## NbP (I41md, no. 109), suspended (112)-oriented film, 0.44 nm in thickness,, thickness: 4 atomic layers, surfaces: nonequivalent, top termination: Nb
r²SCAN results
N(EF) (with broadening, EF within the gap): 0.0383 states/(eV atom)

## Al5Mo (R-3c, no. 167), randomly distributed substitutional Al on Mo sites, concentration 38% on the molybdenum sublattice, 6.2 per 100 sites overall
GGA-PBEsol results
density of states at the Fermi level: 0.39 states/(eV atom)

## AuAl (P21/m), antisite disorder, long-range order parameter 0.00, where 1 is ordered and 0 random
GGA-PBEsol results
remark: the perfect host distorts too; the lattice partly rebuilt itself on relaxing; a cell changed shape, which a film might not allow; not fully relaxed
density of states at the Fermi level: 0.29 states/(eV atom)
per-atom energy increase over the pristine crystal: 0.147 eV per atom

## CoSi2 (Fm-3m, no. 225), suspended (100)-oriented film, 0.71 nm in thickness,, thickness 5 atomic layers, two Si-terminated surfaces, plus an ordered top-side Cl adlayer, areal density 7.1 at./nm²
r²SCAN results
Fermi-level DOS normalized per conductor atom: 0.398 states/(eV atom)